DFT results

Crystal & System & Functional & Remark & Segregation energy relative to a substitutional site in bulk TiSi$_{2}$ (negative = favorable segregation) [eV] \\
\hline
Ni in place of Ti at the coincidence-lattice heterointerface of C54 TiSi$_{2}$(001) and Si-terminated 3C-SiC(111) & on Ti site 1.4 Å from the interface plane, solute coverage 1 atom/0.59 nm², coincidence of 3:7 surface cells, twist angle 10.7°, in-plane strain in SiC of 1.6% and 1%, axes ordered a < b < c & DFT-r2SCAN & not checked against measurements; an idealized interface, with no sites tried inside the SiC; the solute relaxes over 1 Å off that site & -1.21 \\
Al replacing Si at the coherent interface between C54-TiSi$_{2}$(001) and O-terminated α-quartz SiO$_{2}$(0001) & substituting for Si 1.2 Å from the interface plane, towards the SiO2, one solute atom per 0.59 nm², matched at 1:1 surface cells, rotated by 0.1°, SiO2 strained by -2.9% and -3.4%, with a the shortest axis and c the longest & DFT-r2SCAN & not checked against measurements; an idealized interface, with no sites tried inside the SiO2; the solute relaxes over 1 Å off that site & -1.67 \\